Computed values

With PBEsol ΔSCF on r2SCAN+rVV10 geometries, we obtain for a surface Ni atom (bonded to 6 Al and 4 Ni, and to W of the adsorbate; 0.2 Å below the adsorbate-free surface's top heavy atom) beside intact adsorbed WCl5 on clean (110)-oriented NiAl surface (surface concentration Γ = 1.08 nm⁻²) (remark: its lab check passed, but had no case like this) a core-level Ni 2p3/2 binding energy (from the Fermi level, calibrated to one measured line) of 852.98 eV and a core-level Ni 2p3/2 binding-energy shift (relative to the substrate's own line) of 0.11 eV.
Calculations on a surface Ni atom (bonded to H and 5 Si, and to Ge of the adsorbate; 0.2 Å above the adsorbate-free surface's top heavy atom) beside reacted GeH4 (split into GeH3 (on Ni and Si) and H (on Si)) on NiSi(010) (clean surface, Pnma indexing, b = shortest axis) (surface concentration Γ = 0.89 nm⁻²) with r2SCAN ΔSCF on r2SCAN+rVV10 geometries (remark: its lab check passed, but had no case like this; the thin slab distorts; the surface is metastable, as it has a lower form; its calibration, in a metal, may not carry over; other products may be lower) yield a core-level Ni 2p3/2 binding energy (from the Fermi level, calibrated to one measured line) of 853.12 eV.